At the rev-vdW-DF2 level, the reaction Ru(hfac)2(CO)2* + O* → Ru(hfac)2(CO)* + CO2* on Ru(0001) (hfac: hexafluoroacetylacetonate) (remark: a lower path, on which other bonds change too, may exist) shows a breaking Ru-C bond distance at the TS of 2.14 Å, a dTS(C-O), forming bond of 1.66 Å, a ν_imag of the transition state (magnitude, slab frozen) of 380 1/cm, a total net Bader charge of the adsorbed species in the TS geometry of -2.10 e and a ZPVE correction to the forward barrier height of 0.02 eV.
According to rev-vdW-DF2, the reaction Ru(dmbd)(CO)2* → Ru(dmbd)(CO)* + CO* on Al/Ru-terminated RuAl(110) (dmbd: 2,3-dimethylbutadiene) has a breaking Ru-C bond distance at the TS of 2.43 Å, a ν_imag of the transition state (magnitude, slab frozen) of 185 1/cm, a total net Bader charge of the adsorbed species in the TS geometry of -1.47 e and a ZPVE correction to the forward barrier height of -0.02 eV.